Computed values

the scandium nickel silicide ScNi2Si (P63/mmc) was studied in DFT-PBEsol, where its electrical resistivity at 300 K equals 13.8 micro-ohm cm.